r2SCAN+rVV10 predicts that a Pca2_1 HfO2 (011) slab in vacuum (8 cation layers) (polar axis ∥ c, H2O adsorbed on both sides (2 per side per 37 Å² cell), the positive side losing 1 H⁺ per cell to the negative side) (remark: not checked against measurements) has a cation layer 1–2 spacing (numbering from the +P face) of 1.682 Å, a cation layer 2–3 spacing (numbering from the +P face) of 1.828 Å, a cation layer 3–4 spacing (numbering from the +P face) of 1.763 Å, a cation layer 4–5 spacing (numbering from the +P face) of 1.784 Å, a cation layer 5–6 spacing (numbering from the +P face) of 1.772 Å and a cation layer 6–7 spacing (numbering from the +P face) of 1.795 Å.
r2SCAN-D4//ωB97X-D3(BJ) gives the gas-phase dissociative ionization e⁻ + SnH2(NMe2) → SnH(NMe2)⁺ + H + 2 e⁻ (remark: not checked against measurements) an Eth (thermochemical, 0 K) of 9.20 eV.
HSE06 gives the H_i–Al_Si center in β-silicon nitride (space group P63/m) (ground-state structure at each charge state q) (remark: not checked against measurements) a formation energy relative to the unstrained crystal at -1.5% hydrostatic volume strain, defect charge 0 of 147 meV, a formation energy relative to the unstrained crystal at +1.5% hydrostatic volume strain, defect charge 0 of -147 meV, a change in defect formation energy at -2% biaxial strain in the (001) plane for charge state 0 of 270 meV, a change in defect formation energy at +2% biaxial strain in the (001) plane for charge state 0 of -307 meV, a change in defect formation energy at -1% strain under uniaxial stress along [100] for charge state 0, most favorable orientation of 18 meV and a change in defect formation energy at +1% strain under uniaxial stress along [100] for charge state 0, most favorable orientation of -57 meV.
B2GP-PLYP-D3(BJ)//ωB97X-D3(BJ) gives the process e⁻ + BCl2(NSi2H6) → BCl2 + NSi2H6⁻ (dissociative attachment, gas phase) (remark: not checked against measurements) an Eth (thermochemical, 0 K) of 2.91 eV.
HSE06 predicts that nitrogen on oxygen's site with extra hydrogen near the interface of amorphous SiO2 on amorphous InGaZnO4, model 2 (a-InGaZnO4 side of interface 1, d = 1.5 Å) (remark: one site in one model; an unsure charge correction; the passivant doesn't stay bonded at the defect; a nearby site is lower; a lower state of another sort isn't counted; includes a wider rearrangement of the stack; its depth differs with its charge; not checked against measurements) has an EB, positive when bound, relative to interstitial H 5.0 Å deep in amorphous InGaZnO4, EF = E_VBM of amorphous InGaZnO4 of 1.20 eV.
LAK on r2SCAN geometries predicts that an O atom (bonded to 3 Ga; 2.52 Å from the defect) at interstitial H (charge +1; as a hydroxyl; nearest metals Ga at 2.2 Å, Ga at 2.3 Å, Ga at 2.6 Å, Ga at 2.8 Å and Ga at 3.4 Å) in amorphous GaZnO_x (Ga/Zn = 2/1) (remark: such values missed their lab check; a learned potential made the glass) has a nuclear quadrupole coupling constant C_Q of ¹⁷O of 4.76 MHz.
optB88-vdW//r2SCAN+rVV10 predicts that an inhibitor layer of pyrrole (bound by pyrrole → C4H4N* + ½ H2) on clean W(110) (1.48 nm² supercell) (remark: r2SCAN+rVV10 missed its lab check on layers' densities and losses; the full layer is unfavourable at 200 °C and 100 Pa) has a reaction energy per additional molecule on increasing the coverage from 4 to 4.7 nm⁻² of -0.41 eV and a reaction energy per additional molecule on increasing the coverage from 4.7 to 5.4 nm⁻² of 0.38 eV.
transition-state theory on optB88-vdW//r2SCAN+rVV10 gives RuO4 adsorbed on a full inhibitor layer of acetylacetone (enol) (bound by Hacac → C5H7O2* + ½ H2; 2.5 per nm²) on clean Ru(0001) (1.57 nm² supercell) (remark: not checked against measurements; its electronic state is in doubt; with estimated vibrations) an Arrhenius activation energy for molecular desorption (250 °C) of 1.54 eV, a log10 of the molecular desorption rate constant in s⁻¹ at 150 °C of -0.7, a log10 of the molecular desorption rate constant in s⁻¹ at 250 °C of 2.9 and a log10 of the molecular desorption rate constant in s⁻¹ at 350 °C of 5.2.
transition-state theory on optB88-vdW//r2SCAN+rVV10 (no better than guessing on published processes) gives the initial uptake of bis(ethylcyclopentadienyl)ruthenium after the inhibitor acetic acid (100 Pa; a layer with a one-molecule gap in each cell wherever it stays, which leaves SiOCH with none) on bare W(110) versus methylated amorphous SiO2 (a model of SiOCH), with 2.8 Si-CH3 and 1.4 OH per nm² (precursor at 10 Pa) (remark: r2SCAN+rVV10 missed its lab check on sticking probabilities; first steps on ideal surfaces, not a film's selectivity; one patch of a glass that a learned potential made; the limits are for a further step that takes 1 s or no time; the slab may have a lower form; this approach missed its lab check on selectivity; uptake on SiOCH may be too high; uptake on W(110) is rough) a lower bound on the orders of magnitude by which uptake is faster on W(110) than on SiOCH at 150 °C of -4.7 and an upper bound for the uptake rate on W(110) relative to that on SiOCH, as log10, at 150 °C of -1.0.
PBEsol ΔSCF on r2SCAN+rVV10 geometries gives a Si atom (bonded to H and 3 C) of intact adsorbed SiHMe3 on clean α-Al2O3(0001) surface (adsorption density 0.73 nm⁻²) (remark: not checked against measurements; at best metastable, as a reacted form is lower) a core-level Si 2p3/2 binding-energy shift (relative to Si bonded to H and 3 C in gaseous SiHMe3) of 0.29 eV.
ωB97M-V//ωB97X-D3(BJ) gives the gas-phase dissociation BCl2(NMe2) → BCl2 + NMe2 (remark: not checked against measurements) a BDE(0 K) of 5.42 eV.
r2SCAN+rVV10 predicts that an antiparallel bilayer of HfSe2 in AbC AcB stacking (at +2% biaxial strain, sites lettered from the bottom, anions in capitals) (remark: not checked against measurements) has a d_int (distance between the layers' facing atomic planes) of 3.198 Å, a potential step (top vacuum minus bottom vacuum) of 46.5 mV, a wavenumber of the rigid-layer shear mode of 11.7 cm⁻¹, a rigid-layer breathing mode frequency of 26.1 cm⁻¹, an average electrostatic potential at the top-layer atoms relative to the bottom-layer atoms of 38.3 mV and a net electron gain of the top layer from the bottom layer of -1.06 ×10¹² cm⁻².
ωB97X-D3(BJ) predicts that gaseous YCl3(OH2)⁺ (doublet, cation of: aquatrichloroyttrium) has a net atomic charge of yttrium in the Hirshfeld scheme of 0.90 e, a lowest Hirshfeld (stockholder) charge at any one chlorine centre of -0.21 e, a maximum Cl partial atomic charge (Hirshfeld) of 0.00 e, a Hirshfeld charge on the aqua ligand of 0.33 e, an Y Hirshfeld spin population of 0.01 and a lowest Hirshfeld spin population on a single Cl atom of 0.00.
harmonic transition-state theory on r2SCAN+rVV10//rev-vdW-DF2 predicts that loss of one H atom from adsorbed AlH2I to the surface, forming AlHI* and H*, on Al-terminated CuAl2(001) (θ phase) (remark: the same calculation in rev-vdW-DF2 missed its lab check on barriers) has a log10 k_fwd (s⁻¹) at 200 °C of 7.4, a log10 k_fwd (s⁻¹) at 300 °C of 8.4, a log10 k_fwd (s⁻¹) at 400 °C of 9.1, a log10 kb (s⁻¹ per site, unit coverages) at 300 °C of 10.2 and a base-10 logarithm of the reactive sticking coefficient at 300 °C of 0.0.
transition-state theory on HSE06-D3(BJ)//r2SCAN+rVV10 with a ωB97M-V cluster correction gives the reaction H* + H* → H2(g) (recombinative desorption) at the two atoms of one dimer (Si-H and Si-H) on H-covered Si(001)-2×1 (2.36 nm² cell) (remark: r2SCAN+rVV10 missed its lab check on barriers) a log10[k(400 °C)/s⁻¹] of -7.5, a log10[k(600 °C)/s⁻¹] of -2.7, a log10[k(800 °C)/s⁻¹] of 0.3 and a log10[k(1000 °C)/s⁻¹] of 2.4.
HSE06 gives Mn on Ga's site in InGaZnO4 (space group P2/m) (Ga and Zn ordered in rows, charge +2, spin 1, about Cs symmetry, nucleus: Zn with 4 O at 1.95 to 2.12 Å, 3.38 Å from the atom with the most spin, mean of 2 alike) a zinc-67 nuclear quadrupole coupling constant (NQCC) of 27.2 MHz, an asymmetry parameter of the electric-field-gradient (EFG) tensor of 0.22, a N↑ − N↓ in the atom's Voronoi cell of -0.003 electrons, a Ns↑ − Ns↓ in the atom's PAW sphere of 0.001 electrons and a d-orbital spin population in the atom's PAW sphere of -0.004 electrons.
a mean-field microkinetic model on rev-vdW-DF2 (worse than guessing on published processes) gives thermal ALD of Mo on Mo(110) from Mo(CH2CHCH2)4, then O2, then CH3OH (doses: 10 Pa for 2 s then 100 Pa for 10 s then 100 Pa for 10 s, with 5 s purges) (remark: this model missed its lab check; the precursor already loosens a ligand as it lands; the model has no sink for the precursor's carbon, so any that stays limits growth; saturation is unsure, as dense layers rebuild the surface; no growth of Mo, with solid MoO2 favoured; that may be false, as this functional puts deposition too far uphill) a net GPC (Mo, 100 °C) of 0.00 atoms/nm².
RPBE//rev-vdW-DF2 gives Ru(chd)(CO)3 adsorbed on Al-terminated RuAl(100) precovered with 14.9 Al per nm² (1.61 nm² cell, chd: 1,3-cyclohexadiene) (remark: the same calculation in rev-vdW-DF2 missed its lab check on clean surfaces; the surface itself rearranges; the layer is metastable) an adsorption energy (negative values indicate binding) of 0.56 eV.
binary-encounter-Bethe (BEB) theory on Hartree-Fock orbitals with an ωB97M-V threshold predicts that gaseous YCl3(NCMe) (name: (acetonitrile)trichloroyttrium) (remark: not checked against measurements; Hartree-Fock's electronic state may differ from DFT's) has a k_ion (Maxwellian electrons, kBT = 2 eV) of 3.9e-16 m³/s, a k_ion (Maxwellian electrons, kBT = 3 eV) of 3.7e-15 m³/s, a k_ion (Maxwellian electrons, kBT = 5 eV) of 2.6e-14 m³/s and a k_ion (Maxwellian electrons, kBT = 10 eV) of 1.3e-13 m³/s.
r2SCAN + transition-state theory with r2SCAN vibrations gives tantalum disilicide (space group P6222) (Ta excess of 0.2 at.%) (remark: this method missed its lab check on diffusion in compounds; a lower path may exist) an in-plane (basal) diffusion activation energy Q at 300 °C for net transport of entire formula units (not tracer diffusion) of 2.48 eV, a log10 D of whole formula units (D in cm²/s, net transport, not tracer) at 100 °C, perpendicular to the c axis of -37.3, a log10 D of whole formula units (D in cm²/s, net transport, not tracer) at 300 °C, perpendicular to the c axis of -25.6, a log10 D of whole formula units (D in cm²/s, net transport, not tracer) at 400 °C, perpendicular to the c axis of -22.4, a D0 for net transport of whole formula units (not tracer), ⟂ c of 0.0002 cm²/s and an activation volume of the effective mass-transport diffusion coefficient of complete formula units, non-tracer, ⊥ c of 0.24 atomic volumes.
HSE06 on r2SCAN geometries predicts that the Ge vacancy at the 90° Shockley partial dislocation in germanium (space group Fd-3m) (Burgers vector 1/6⟨112⟩, line along ⟨110⟩, glide plane (111), core structure: glide set, with the double-period reconstruction, one defect per 16.1 Å of line) (remark: not checked against measurements; an electronic state is unsure) has a Fermi level above the bulk VBM at which the defect in the bulk changes between charge states -2 and -3 of 0.56 eV.
optB88-vdW//rev-vdW-DF2 gives Ni(acac)2* + H* → Ni(acac)* + Hacac* on Ni(111) (Hacac: acetylacetone (enol), acac: acetylacetonate) (remark: this method puts whole depositions too far uphill) a reaction energy at infinite separation of the adsorbed species of 0.71 eV.
HSE06-D3(BJ)//r2SCAN+rVV10 gives the etch step (*O)SiF3 + HF(g) → *OH + SiF4(g) (HF breaking the last Si-O back bond, with a neighbouring group of the surface as the proton's relay; once the site has reacted with 2 HF) on amorphous SiO2 with 1.4 free OH per nm² (at the Si that starts bonded to F at 1.56, F at 1.57, F at 1.58 and O at 1.59 Å, whose 1.59 Å bond breaks, 1.45 nm² cell) (remark: not checked against measurements; one patch of a glass that a learned potential made; one site of one small amorphous model; the surface is metastable, as it has a lower form) a ΔE_ads prior to reaction (< 0 when bound) of -0.43 eV, a ΣE(isolated products) − ΣE(isolated reactants) of 0.08 eV, an energy of reaction for the most favourable site examined, with reactants and products at infinite separation of -0.03 eV, an adsorbed product complex energy with respect to the isolated reactants of -0.21 eV and a desorption energy E_des of the volatile product of 0.29 eV.
r2SCAN gives In-substituted wurtzite GaN (33.3% cation-site substitution) ((0001) thin film, in-plane biaxial strain -2%, one Ga32In16N48 quasirandom supercell, homogeneous ferroelectric switching along the path through the planar h-BN-like configuration) (remark: the same calculation in r2SCAN+rVV10 missed its lab check; real films switch at far lower fields) an intrinsic coercive field for forward switching, from the steepest slope of the energy path of 49.1 MV/cm and an Ec,int from the path's maximum slope, backward direction of 49.7 MV/cm.